Simulation summary

Within optB88-vdW//rev-vdW-DF2, AlH(N(CH3)2)2 adsorbed on Al/Cu-terminated θ-CuAl2(101) (remark: the same calculation in rev-vdW-DF2 missed its lab check) is found to have a ΔE_ads (negative for stable adsorption) of -2.41 eV and a formation energy w.r.t. Al(s) + CH4(g) + NH3(g) + H2(g) of 0.97 eV.
N2O* → N2* + O* on Ru(0001) with 1.3 2,4-dimethylpentadienyl ligands per nm² preadsorbed (1.59 nm² cell, dmpd: 2,4-dimethylpentadienyl) was studied in rev-vdW-DF2, where its stretched N-O bond length in the TS geometry (bond breaking) equals 1.67 Å, its ν_imag of the transition state (magnitude, slab frozen) equals 447 cm^-1, its q_Bader(ads) at the TS equals -1.29 e and its E_ZPE(TS) − E_ZPE(IS) equals -0.03 eV.
An O atom (neighbours Zn at 1.88 Å (which has 4 O), Ga at 1.88 Å (4 O), Ga at 1.90 Å (5 O); 2.03 Å from the defect) at an O vacancy (charge +2; the missing O was bonded to 1 In, 2 Ga and 1 Zn; nearest metals Ga at 1.9 Å, Zn at 2.2 Å, In at 2.3 Å, Ga at 2.4 Å and Ga at 3.5 Å) in In-Ga-Zn oxide (amorphous, 1:4:1 metal atomic ratio) was studied in r²SCAN with half a core hole (remark: such values missed their lab check; a learned potential made the glass; includes a lasting rearrangement of the glass), where its O K-edge NEXAFS onset shift referenced to the same atom without the defect equals -0.09 eV and its centre-of-gravity shift of the O K-edge absorption spectrum with respect to the same atom in the defect-free cell equals -0.03 eV.
Ge on Al's site next to a vacancy of Al in zinc-blende AlAs (F-43m) (in the lowest form on its migration path) was studied in PBEsol (remark: not checked against measurements), where its ΔV_rel (q = -2, E_F = E_V) equals -16.8 Å3 and its relaxation volume for q = -2, E_F at the CBM equals -9.4 Å3.
Within rev-vdW-DF2, O3 adsorbed on Ir(211) with an O precoverage of 9.1 nm⁻² (1.09 nm² cell) (remark: the layer rearranges into a higher form than its reference, and a lower one may exist; an adsorbed state may be short-lived; it may split as it lands; the layer has a lower arrangement that the search missed; the search may have missed a lower arrangement of the layer) is found to have a net QTAIM charge on the adsorbate of -0.62 e, a ΔΦ (after minus before adsorption) of -0.07 eV and a largest harmonic frequency of the adsorbed species of 936 cm^-1.
The etch step H(g) → H (on the site's neighbour N), with the surface's Si-N parted (the first reaction of H• near the Si-N back bond of (*N)2SiF2; once the site has reacted with 1 HF) on non-crystalline Si3N4 with areal densities of 4.3 fluorine atoms/nm² and 4.3 NH groups/nm² (near the site: one N that starts bonded to Si at 1.72, Si at 1.74 and Si at 1.77 Å, 1.16 nm² cell) was studied in transition-state theory on HSE06-D3(BJ)//r²SCAN+rVV10 (remark: this method missed its lab check on barriers; another bond may react more easily; its edge-sharing tetrahedra may be unusually reactive; one patch of a glass that a learned potential made; one site of one small amorphous model; semilocal DFT tends to lower or remove radicals' barriers; the surface is metastable, as it has a lower form), where its log10 of the elementary-step rate per free surface site in s⁻¹ from the gas at p = 1 Torr and T = 25 °C equals -6.3, its log10 of the elementary-step rate per free surface site in s⁻¹ from the gas at p = 1 Torr and T = 250 °C equals -1.5 and its log10 of the elementary-step rate per free surface site in s⁻¹ from the gas at p = 1 Torr and T = 600 °C equals 1.0.
Within TASK, V_Si near the SiO2/Si0.5Ge0.5(001) interface (Si0.5Ge0.5 strain-relaxed) (8.9 Å into the Si0.5Ge0.5 from interface 2, at a site bonded to 2 Ge + 2 Si) (remark: one site in one model; not converged with the cell's size; the same calculation in HSE06 missed its lab check) is found to have an effective electron correlation energy, U_eff, of the defect in charge state 0 of 0.41 eV and an effective electron correlation energy, U_eff, of the defect in charge state -1 of 0.15 eV.
An O atom (bonded to 3 Al at 1.76 to 2.08 Å; 2.8 Å from the defect's centre; 5.1 Å into the amorphous Al2O3 from the interface at the Ga face (0001) of Al0.25Ga0.75N) at an O vacancy (charge 0; 3.6 Å into the amorphous Al2O3 from the interface at the Ga face (0001) of Al0.25Ga0.75N) in a stack of Al2O3 on Al0.25Ga0.75N(0001) was studied in r²SCAN ΔSCF on HSE06 geometries (remark: atoms' shifts narrowly missed their lab check; one small model of the interface; the glass has partly ordered), where its O 1s binding energy shift relative to the average inside the defect-free amorphous Al2O3 equals -0.71 eV.
Within HSE06, substitutional mercury (Hg_Ge) in Ge (at the measured lattice, charge 0, spin 1, about C3v symmetry, nucleus: Ge with 4 Ge at 2.43 to 2.46 Å, 3.99 Å from the atom with the most spin, mean of 3 alike) (remark: the ground state is unsure; probably depends on the cell's size; sensitive to the k-mesh) is found to have a Voronoi spin population of the atom of 0.016 electrons, a site-projected net spin of s character (PAW sphere) of 0.001 electrons and a p-orbital spin population in the atom's PAW sphere of 0.011 electrons.
The Al_Rh-N_i pair in Rh (Fm-3m, No. 225) (108-site supercell, 4.27 Å apart, sharing 1 host neighbour, N beside 6 Rh) was studied in PBEsol on rescaled r²SCAN geometries (remark: not checked against measurements), where its binding energy of the complex (positive if association is favoured) equals 0.057 eV.
H_i near the interfaces of HfO2 with a SiO2 interlayer on Si(001) (1.3 Å into the amorphous SiO2 from interface 1, the upper (001) face of Si against SiO2, bonded to 1 Si at charge +1, bonded to 1 Si at charge -1) was studied in HSE06 (remark: one site in one model; a metastable level; its rebonding leaves an atom further out short of a bond; not converged with the cell's size; this method missed its lab check), where its (+1/0) charge transition level above the Si VBM equals 0.34 eV, its thermodynamic transition level (+1/0), energy below the conduction band minimum of Si equals 0.78 eV, its +1/0 CTL referenced to the VBM of amorphous SiO2 equals 4.20 eV, its trap level (+1/0) below E_C of a-SiO2 equals 3.27 eV, its +1/0 CTL referenced to the VBM of amorphous HfO2 equals 3.54 eV and its trap level (+1/0) below E_C of a-HfO2 equals 2.02 eV.
The calcium-carbon pair (Ca_Zr–C_O) in monoclinic ZrO2 (P21/c, No. 14) (charge -2, on the O site with 3 Zr at 2.05 to 2.16 Å, atom: C with 1 O at 1.54 Å and 3 Zr at 2.18 to 2.38 Å, part of the defect) was studied in r2SCAN, where its ground-state Bader charge of C equals -0.91 e.
Be on Ga's site next to a vacancy of Sb in zinc-blende GaSb (F-43m) (in its lowest form at each charge) was studied in r2SCAN (remark: one charge would lose its carrier to a band; not checked against measurements), where its (+2/0) thermodynamic transition level above the valence band edge equals -0.15 eV, its pressure coefficient of the energy separation from the VBM up to the (+2/0) level equals -131 meV/GPa and its d[E_C − ε(+2/0)]/dP equals 272 meV/GPa.
The vacancy-lutetium pair (v_O–Lu_Hf) in baddeleyite-type HfO2 (on the O site with 3 Hf neighbours at a mean 2.08 Å, net spin 0 μB at charge +1 and 1 μB at charge 0, in a metastable form at charge 0) was studied in HISS (remark: such values missed their lab check), where its photon energy of vertical emission on electron capture at charge +1, if radiative equals 0.58 eV and its vertical photoionisation energy for electron release from charge state 0 equals 3.38 eV.
Within HSE06, a bismuth-for-silicon substitution (Bi_Si) in Si2CN4 (Aea2, No. 41) (remark: spin-orbit coupling matters here, and is left out; a charge may not be stable; the carriers may be the host's own; the host's gap may be too narrow; this method missed its lab check) is found to have a (-2/-3) thermodynamic transition level above the valence band edge of 5.71 eV and a (-2/-3) thermodynamic transition level below the conduction band edge of 0.07 eV.
the homogeneous gas reaction SnCl4 + SiCl3 → SnCl3 + SiCl4 (abstraction route) was studied in r²SCAN-D4//ωB97X-D3(BJ), where its H(products) − H(reactants) at 298 K equals -108.2 kJ mol⁻¹.
Within rev-vdW-DF2, a bilayer of α-In2Se3-type In2S3 (fourfold side down) on α-In2Se3-type In2S3 (fourfold side up) in AcBbA AbBcA stacking (under a vertical pressure of 2 GPa, sites lettered from the bottom, anions in capitals) (remark: not checked against measurements; a layer's own planes slip at some shifts, so it may keep its form only by symmetry) is found to have an energy (enthalpy) relative to AcBbA BcCaB stacking of 209.06 meV per unit cell and an interlayer distance between facing atomic planes of 3.400 Å.
An F atom (bonded to Ta; F-Ta 1.88 Å; one of 4 alike) of intact adsorbed TaF5 on bare Cu(111) slab (coverage 1.14 per nm²) was studied in r²SCAN ΔSCF on r²SCAN+rVV10 geometries (remark: not checked against measurements), where its ΔE_B(F 1s) + Φ(adsorbate-free surface), relative to the average over 5 F bonded to Ta in gaseous TaF5 equals -3.43 eV, its initial-state part of the F 1s shift (relative to F bonded to Ta in gaseous TaF5, a mean over 5 such atoms, after adding the adsorbate-free surface's work function) equals -0.66 eV and its final-state (screening) part of the F 1s shift (relative to F bonded to Ta in gaseous TaF5, a mean over 5 such atoms, after adding the adsorbate-free surface's work function) equals -2.77 eV.
the reaction Al(Me-amd)Cl2* → Al(Me-amd)Cl* + Cl* on Al-terminated NiAl(100) (Me-amd: N,N'-dimethylacetamidinate) was studied in harmonic transition-state theory on RPBE//rev-vdW-DF2, where its 200 °C forward rate constant, log10(k/s⁻¹) equals 8.3, its 300 °C forward rate constant, log10(k/s⁻¹) equals 9.1, its 400 °C forward rate constant, log10(k/s⁻¹) equals 9.7, its log10 of the reverse rate coefficient in s⁻¹ per surface site at 300 °C, for unit coverages of the reacting species equals 6.5 and its log10 of the reactive sticking coefficient at 300 °C equals -0.1.
Within r2SCAN, rutile GeO2 (P42/mnm) doped with Ti on 6.25% of the Ge sites (2.2×10²¹ cm⁻³) (periodic array of neutral dopants, at the undoped r2SCAN lattice, no spin-orbit coupling) (remark: the same calculation in HSE06 missed its lab check; other states lie between the host-like edges) is found to have a calculated E_g(doped) − E_g(undoped), taken between host-like band edges of 0.298 eV.
a Mg adatom on bare GaN(10-10) was studied in transition-state theory on rev-vdW-DF2 (remark: the same calculation in r2SCAN+rVV10 missed its lab check on barriers; the adatom is metastable, as it's lower once it enters or rearranges the surface; the prefactor is assumed, and may be tenfold off), where its single-path hopping rate in the second most favourable direction at 25 °C equals 1.1e-05 s⁻¹, its single-path hopping rate in the second most favourable direction at 100 °C equals 0.050 s⁻¹, its single-path hopping rate in the second most favourable direction at 250 °C equals 820 s⁻¹ and its single-path hopping rate in the second most favourable direction at 400 °C equals 190000 s⁻¹.
Within r²SCAN+rVV10, a freestanding Hf0.5Zr0.5O2 membrane with (011) faces and 8 cation layers, derived from the monoclinic P21/c polymorph (Hf and Zr in alternate planes, with 3 × (O added as a peroxide) on each face per 38 Å² cell) (remark: not checked against measurements; the k-mesh can miss a band edge) is found to have an electron affinity χ referenced to the bulk CBM on the side with the higher vacuum level of 4.21 eV and an electron affinity χ of the lower-E_vac face, referenced to the bulk conduction band minimum of 3.42 eV.
Within r²SCAN+rVV10 on rev-vdW-DF2 geometries, an ordered monolayer of the alkene C8H8 (C-H* + R-CH=CH2 → C-CH2CH2R*, R = phenyl) on diamond(111) fully terminated by H, one H per top-layer C atom (5.21 molecules per nm², 2 per cell) (remark: this kind of calculation missed its lab check; such changes were mostly too negative) is found to have a surface-dipole contribution to the work function change on coating (vacuum-level step, no band bending) of -0.26 eV.
An O atom (bonded to 1 In and 2 Ga; 2.92 Å from the defect) at interstitial H (charge +1; as a hydroxyl; nearest metals In at 2.5 Å, In at 2.6 Å, In at 2.7 Å, Ga at 2.8 Å and Ga at 2.8 Å) in non-crystalline In-Ga oxide of metal composition In:Ga = 1:1 was studied in r2SCAN (remark: such values missed their lab check; a learned potential made the glass; includes a lasting rearrangement of the glass), where its ¹⁷O quadrupolar coupling constant C_Q equals 6.10 MHz and its η (EFG) equals 0.16.